Crystal, Symmetry, Case, Method, Remark, Result
Al4N3P, I-42m, -, PBEsol on HSE06 bands+SOC, doubtful, hole mobility along the c axis at 300 K 114.5 cm² V⁻¹ s⁻¹
GaAl2BN4, I-4, at 6 GPa, PBEsol on HSE06 bands+SOC, doubtful, hole mobility along the c axis at 300 K 80.99 cm² V⁻¹ s⁻¹
CuPt-ordered In0.5Al0.5P, -, at 3 GPa, PBEsol on HSE06 bands+SOC, doubtful, hole mobility along the c axis at 300 K 68.64 cm² V⁻¹ s⁻¹
WSSe, P-3m1, -, PBEsol on HSE06 bands+SOC, doubtful, hole mobility along the c axis at 300 K 166.7 cm² V⁻¹ s⁻¹; hole drift mobility perpendicular to the plane of strain (T = 300 K) 166.7 cm² V⁻¹ s⁻¹